DFT results

PBEsol ΔSCF on r²SCAN geometries predicts that the point defect V$_\text{O}$ in alpha-Al$_2$O$_3$ (space group R-3c) (charge -2, atom: O with 3 Al at 1.74 to 1.83 Å, 2.9 Å from the defect) (remark: such values missed their lab check) has an O 1s core-electron binding energy shift (ΔCEBE) relative to the pristine lattice of -2.11 eV.
r²SCAN ΔSCF predicts that an O atom (of a hydroxyl; neighbours Ga at 1.94 Å (which has 4 O), Zn at 2.07 Å (4 O), Zn at 2.44 Å (5 O); H at 0.990 Å; 0.99 Å from the defect) at interstitial H (charge -1; as a hydroxyl; nearest metals Ga at 2.4 Å, Ga at 2.5 Å, Zn at 2.5 Å, Zn at 3.2 Å and In at 3.4 Å) in amorphous InGaZnO4 of low density (4.75 g/cm³) (remark: a learned potential made the glass; metals trap two of the electrons, and in HSE06 such forms are almost never as stable as charge +1; includes a lasting rearrangement of the glass; without the cell's charged background, about 0.2 eV higher per unit of positive charge) has an oxygen 1s core-level binding energy minus its mean value in the film without defects of 1.52 eV.